Simulation summary

crystal	symmetry	case	method	calculated electronic band gap [eV]
spinel ZnIn2O4	Fd-3m	-	HSE03	2.72
BaRhAgAs₂	I4̄m2	(001) biaxial strain, ε = +1.5%	SCAN	0.00